Calculations on CsZnScS3 (Cmcm) with r2SCAN+rVV10 yield a density ρ of 3.82 g cm⁻³ and a cohesive energy (E_coh) of 4.34 eV atom⁻¹.

Calculations on Ba6Mg19In4 (F-43m) with BEEF-vdW yield an average volume per atom of 30.1 A^3/atom.